Simulation summary

compound  space group  case  theory  work function φ [eV]
La27As22Te7  C2/m  (100) surface  r2SCAN+rVV10  5.48
KLa2Te3  P63/mmc  (0001) surface  r2SCAN+rVV10  1.00